DFT results

* Ge on Ga's site near the interface of Al2O3 on cation-terminated In0.5Ga0.5As(001), 3.6 Å into the In0.5Ga0.5As from interface 1, the upper cation-terminated (001) face of In0.5Ga0.5As against Al2O3: HSE06 (remark: one site in one model; one charge is only metastable; this method missed its lab check) transition level above valence band of In0.5Ga0.5As (+1/0) 1.17 eV